Task: estimate the DFT (r2SCAN) result for Rh2AlB2 [I4/mmm].
Answer: average volume per atom 11 Å^3/atom

Q: What does DFT (PBEsol) give for Mg₃TeS₂ [Cmc2₁, no. 36]?
A: The m_e* is 0.21 m_0.

Q: What does PET-OMat-S (machine-learned potential) give for Sn2Cd3SSe4 [Imm2]?
A: The average volume per atom is 33 Å^3/atom.

Task: estimate the PET-OMAD-S (machine-learned potential) result for Sr₂CaSbBr₂Cl [P4/mmm, no. 123].
Answer: average volume per atom 34 Å^3/atom